DFT results

When a surface Al atom (bonded to 6 Ru and 3 Al, and to C and 2 Co of the adsorbate; level with the adsorbate-free surface's top heavy atom) beside intact adsorbed dicobalt hexacarbonyl tert-butylacetylene on bare RuAl (110) substrate (θ = 1.00 nm⁻²) is calculated with r²SCAN+rVV10 (remark: partly dissociated, with a bond stretched by over 18%; at best metastable, as a reacted form is lower), the longest surface–adsorbate Al–Co bond is 2.62 Å.